First-principles data

HSE03 predicts that the (110) surface of Sr2Nb2O7 (C2/m) (16.9 Å film) has an electron affinity χ of 1.78 eV. DFT (PBEsol) gives a substitutional germanium impurity at the arsenic site (Ge_{As}) in triclinic Sr2SbSnAs (P-1, No. 2) (on 1 of 6 sublattice sites) (remark: doubtful: the moment doesn't fit the electron count, so bands are partly filled on this k-mesh) a net magnetic moment of the simulation cell (spin only) of 0.670 Bohr magnetons and a largest on-site spin moment of 0.119 Bohr magnetons. r2SCAN meta-GGA gives S substituting for N (next to 2 Al, 3 In and 1 Sc) in ScIn2AlN4 (P2/m) (1 in 16) a lattice parameter a of 5.629 Å, a cell length b of 3.197 Å, a c-axis length of 5.672 Å, an average distance from the dopant site to its 6 nearest neighbors of 2.491 Å and an atomic volume change ΔΩ/Ω0 of 5.733 %. TM predicts that the orthorhombic ordered Mg0.5Hg0.5S (010) surface (Pna2_1, No. 33) (film thickness 8.1 Å) has an ionisation energy of 6.19 eV. DFT-LDA predicts that the tetragonal TaHfC2 (100) surface (P4/nmm, No. 129) (film thickness 9.6 Å) has a DOS within ~0.2 eV of EF of 0.361 states/eV per atom. HSE06 hybrid DFT gives a substitutional antimony impurity at the zirconium site (Sb_{Zr}) in monoclinic ordered Zr0.5Ti0.5Te2 (P2/m, No. 10) (on 1 of 4 sublattice sites) (remark: doubtful: it includes the strain energy of another functional's geometry) a substitution energy E_sub of 3.25 eV. vdW-DF-C09 gives a thin (101)-oriented layer of Cu3YSr2O6 (roughly 11 angstroms thick, using the ordered phase's crystallographic axes) a vacuum work function of 3.57 eV. mBEEF predicts that the monoclinic Au4Pd2Ti (100) surface (C2/m, No. 12) (film thickness 4.5 Å) has a DOS within ~0.2 eV of EF of 0.612 states/eV per atom. HSE06 hybrid DFT predicts that cubic CoRhV6 (Pm-3, No. 200) has a DOS within ~0.4 eV of EF of 0.539 states/eV per atom. r2SCAN meta-GGA gives Pt7Cu2 (P-31m) an average volume per atom of 14.6 Å³ per atom. HSE06 hybrid DFT predicts that the orthorhombic ordered Zr0.5Ti1.5N (010) surface (Amm2, No. 38) (film thickness 10.4 Å) has a DOS within ~0.2 eV of EF of 0.390 states/eV per atom. HSE06 hybrid DFT predicts that the rhombohedral NbAlC2 (11-20) surface (R-3m, No. 166) (film thickness 6.2 Å) (remark: doubtful: it includes the strain energy of another functional's geometry) has a surface energy γ of 2.75 J m-2. TASK gives tetragonal VNbY2O8 (I-4m2, No. 119) a calculated band gap of 4.37 eV. HSE12 gives the monoclinic AuYSrSe3 (010) surface (P2_1/m, No. 11) (film thickness 6.1 Å) an electron affinity χ of 2.96 eV. DFT (PBEsol) predicts that LiFeN (Pmn21) has an average volume per atom of 9.3 Å³ per atom. r²SCAN+D3(BJ) gives a substitutional bismuth impurity at the tellurium site (Bi_{Te}) (site 3 of 6) in trigonal Hg2MgTe3 (P3m1, No. 156) (on 1 of 18 sublattice sites) (remark: doubtful: the moment doesn't fit the electron count, so bands are partly filled on this k-mesh) a calculated gap between the highest occupied and lowest unoccupied levels of 0.000 eV. PET-OMAD-S+D3(BJ) (machine-learned potential) gives rhombohedral V2SrBa2O8 (R-3m, No. 166) a Hill shear modulus of 37.13 GPa, an E_Hill of 97.26 GPa, a single-crystal elastic constant C11 of 120.5 GPa, a single-crystal elastic constant C12 of 49.99 GPa, a single-crystal elastic constant C13 of 64.59 GPa and a single-crystal elastic constant C33 of 193.4 GPa. DFT-LDA predicts that cubic ordered Ca3Si0.5Ge0.5O (Fm-3m, No. 225) has a formation energy of -1.76 eV per atom. r²SCAN+D3(BJ)-ATM predicts that the tetragonal Al2AgV (110) surface (P4/mmm, No. 123) (film thickness 7.8 Å) has a vacuum work function of 4.43 eV. HSE06 hybrid DFT predicts that a neutral vacancy on the zirconium sublattice (v_{Zr}) in trigonal Bi2VZr3Hf3 (P31m, No. 157) (calculated in a cell of 27 atoms) (remark: doubtful: the average over energy may be far from the value at the Fermi level itself, and can even change the other way) has a DOS within ~0.4 eV of EF of 0.548 states/eV per atom. DFT (PBEsol) predicts that a neutral vacancy on the molybdenum sublattice (V_{Mo}) (next to 9 Mo and 5 Ta) in tetragonal MoTa (P4mm, No. 99) (supercell of 24 atoms, under tantalum-rich conditions) has a formation enthalpy of 3.78 eV. M11 gives a substitutional selenium impurity at the bromine site (Se_{Br}) in tetragonal Sr3AsClBr2 (P4/mmm, No. 123) (on 1 of 8 sublattice sites) (remark: doubtful: the k-mesh, or the interpolation on it, may be too coarse) a calculated widest band gap in the vicinity of the Fermi level of 3.487 eV, a net magnetic moment of the simulation cell (spin only) of 1 Bohr magnetons and a largest on-site spin moment of 0.115 Bohr magnetons. r²SCAN+rVV10 gives a sheet of Mo2STe3 (C2/m) (4 layers) an electron affinity χ of 3.86 eV. DFT-LDA predicts that a substitutional tungsten impurity at the aluminum site (W_{Al}) in chalcopyrite silver aluminum sulfide (on 1 of 10 sublattice sites) has a net magnetic moment of the simulation cell (spin only) of 1.065 Bohr magnetons and a largest on-site spin moment of 0.692 Bohr magnetons.